Simulation summary

K3EuV2O8 (P21/m, no. 11) | r2SCAN | rms vibrational amplitude of potassium along a single axis at T = 298 K 0.139 angstrom | rms vibrational amplitude of europium along a single axis at T = 298 K 0.091 angstrom | rms vibrational amplitude of vanadium along a single axis at T = 298 K 0.085 angstrom | rms vibrational amplitude of oxygen along a single axis at T = 298 K 0.139 angstrom
NiSi(BO3)2 (R-3) | r2SCAN+U | rms vibrational amplitude of nickel along a single axis at T = 298 K 0.060 angstrom | rms vibrational amplitude of silicon along a single axis at T = 298 K 0.051 angstrom | rms vibrational amplitude of boron along a single axis at T = 298 K 0.059 angstrom | rms vibrational amplitude of oxygen along a single axis at T = 298 K 0.061 angstrom
Ca2BiMnO6 (Cmc21, no. 36) | r2SCAN+U | rms vibrational amplitude of calcium along a single axis at T = 298 K 0.097 angstrom | rms vibrational amplitude of bismuth along a single axis at T = 298 K 0.082 angstrom | rms vibrational amplitude of manganese along a single axis at T = 298 K 0.082 angstrom | rms vibrational amplitude of oxygen along a single axis at T = 298 K 0.104 angstrom
Au3SbS3 (R3c, no. 161) | r2SCAN | rms vibrational amplitude of gold along a single axis at T = 298 K 0.140 angstrom | rms vibrational amplitude of antimony along a single axis at T = 298 K 0.125 angstrom | rms vibrational amplitude of sulfur along a single axis at T = 298 K 0.127 angstrom
BaMg4Ge3 (P4/mmm, no. 123) | r2SCAN | rms vibrational amplitude of barium along a single axis at T = 298 K 0.096 angstrom | rms vibrational amplitude of magnesium along a single axis at T = 298 K 0.100 angstrom | rms vibrational amplitude of germanium along a single axis at T = 298 K 0.088 angstrom
LaAuSb (P63/mmc, no. 194) | r2SCAN+rVV10 | rms vibrational amplitude of lanthanum along a single axis at T = 298 K 0.084 angstrom | rms vibrational amplitude of gold along a single axis at T = 298 K 0.107 angstrom | rms vibrational amplitude of antimony along a single axis at T = 298 K 0.083 angstrom
Ru4Al3B2 (P4/mmm, no. 123) | r2SCAN | rms vibrational amplitude of ruthenium along a single axis at T = 298 K 0.054 angstrom | rms vibrational amplitude of aluminum along a single axis at T = 298 K 0.067 angstrom | rms vibrational amplitude of boron along a single axis at T = 298 K 0.070 angstrom
Tl5Hg2I4Br5 (I4/mcm) | r2SCAN+rVV10 | rms vibrational amplitude of thallium along a single axis at T = 298 K 0.195 angstrom | rms vibrational amplitude of mercury along a single axis at T = 298 K 0.196 angstrom | rms vibrational amplitude of iodine along a single axis at T = 298 K 0.178 angstrom | rms vibrational amplitude of bromine along a single axis at T = 298 K 0.164 angstrom
CsCuS4 (P212121, no. 19) | r2SCAN+rVV10 | rms vibrational amplitude of cesium along a single axis at T = 298 K 0.158 angstrom | rms vibrational amplitude of copper along a single axis at T = 298 K 0.135 angstrom | rms vibrational amplitude of sulfur along a single axis at T = 298 K 0.132 angstrom
MnOF (C2/m, no. 12) | r2SCAN+U | rms vibrational amplitude of manganese along a single axis at T = 298 K 0.070 angstrom | rms vibrational amplitude of oxygen along a single axis at T = 298 K 0.086 angstrom | rms vibrational amplitude of fluorine along a single axis at T = 298 K 0.096 angstrom
K2LiAlH6 (R-3m, no. 166) | r2SCAN | rms vibrational amplitude of potassium along a single axis at T = 298 K 0.124 angstrom | rms vibrational amplitude of lithium along a single axis at T = 298 K 0.135 angstrom | rms vibrational amplitude of aluminum along a single axis at T = 298 K 0.096 angstrom | rms vibrational amplitude of hydrogen along a single axis at T = 298 K 0.164 angstrom
Ba2CaTe3 (P-3m1) | r2SCAN+rVV10 | rms vibrational amplitude of barium along a single axis at T = 298 K 0.108 angstrom | rms vibrational amplitude of calcium along a single axis at T = 298 K 0.115 angstrom | rms vibrational amplitude of tellurium along a single axis at T = 298 K 0.108 angstrom
Ag2ZnIn2S5 (Cm, no. 8) | r2SCAN | rms vibrational amplitude of silver along a single axis at T = 298 K 0.179 angstrom | rms vibrational amplitude of zinc along a single axis at T = 298 K 0.125 angstrom | rms vibrational amplitude of indium along a single axis at T = 298 K 0.119 angstrom | rms vibrational amplitude of sulfur along a single axis at T = 298 K 0.122 angstrom
β-TiBr3 | r2SCAN+U+rVV10 | rms vibrational amplitude of titanium along a single axis at T = 298 K 0.139 angstrom | rms vibrational amplitude of bromine along a single axis at T = 298 K 0.158 angstrom
CaCrB3O7 (Cmme, no. 67) | r2SCAN+U | rms vibrational amplitude of calcium along a single axis at T = 298 K 0.092 angstrom | rms vibrational amplitude of chromium along a single axis at T = 298 K 0.051 angstrom | rms vibrational amplitude of boron along a single axis at T = 298 K 0.059 angstrom | rms vibrational amplitude of oxygen along a single axis at T = 298 K 0.063 angstrom
FrBr2 (I4/mmm, no. 139) | r2SCAN+rVV10 | rms vibrational amplitude of francium along a single axis at T = 298 K 0.199 angstrom | rms vibrational amplitude of bromine along a single axis at T = 298 K 0.202 angstrom